Simulation summary

Within HSE, O substituting for N (O(N)) (next to 5 Ti and 1 Zr) in ZrTi₂Nb₂N₅ (I4mm, No. 107) (1 out of 25) (remark: doubtful: it includes the strain energy of another functional's geometry) is found to have a ΔE_sub of -1.47 eV.
the CaAu₄Cd₂(100) surface (I4/mmm, No. 139) (t_film = 3.5 Å) was studied in PET-MAD-S 1.6 (machine-learned potential), where its E_surf equals 1.06 J m-2.
the SrAg₂Zn₂(100) surface (P4/nmm, No. 129) (t_film = 4.5 Å) was studied in r²SCAN, where its theoretical Eg equals 0.00 eV.
Al₅GaN₂P₃As (Cm, No. 8) was studied in r²SCAN, where its density ρ equals 3.273 g/cm^3, its mean nearest-neighbour (NN) spacing equals 2.104 Å, its a equals 6.234 Å, its lattice parameter b equals 10.96 Å, its length of lattice vector c equals 6.279 Å and its conventional unit cell angle β equals 108.7 deg.
Sc2ZrCo3 (P4/mmm) was studied in AM05+SOC, where its electronic density of states near the Fermi level (within about 0.4 eV) equals 0.699 states/eV per atom, its maximum local spin moment equals 0.584 μB and its maximum on-site orbital magnetic moment (absolute value) equals 0.034 μB.
the LaPtAs(110) surface (I4₁md, No. 109) (t_film = 4.5 Å) was studied in HSE, where its theoretical Eg equals 0.00 eV.
Within DFT-LDA, Cu2Co2TiSnSe8 (C2/m) (remark: doubtful: it includes the strain energy of another functional's geometry) is found to have a formation energy per atom of -0.44 eV/atom.
Zr4ZnInC2 (P-6m2) was studied in GGA-PBEsol, where its electronic density of states near the Fermi level (within about 0.4 eV) equals 0.571 states/eV per atom.
the AgBGeO₄(100) surface (I-4, No. 82) (t_film = 4.9 Å) was studied in optB86b-vdW, where its valence band maximum below the vacuum level equals 5.59 eV.
Within vdW-DF, the (110) facet of mercury difluoride (HgF₂) (Fm-3m, No. 225) (t_film = 9.8 Å) is found to have an E_surf of 0.60 J m-2.
Within GGA-PBEsol, the LaY₂ScO₆(010) surface (Cm, No. 8) (t_film = 3.7 Å) is found to have an E_surf of 0.99 J m-2.
A neutral vacant Ga site (Va(Ga)) (site 2 of 2) in ordered In₀.₄Ga₀.₆P (I-4m2, No. 119) (30-atom cell, chemical potentials of the pure elements) was studied in r2SCAN+rVV10, where its defect formation enthalpy ΔHf equals 4.84 eV.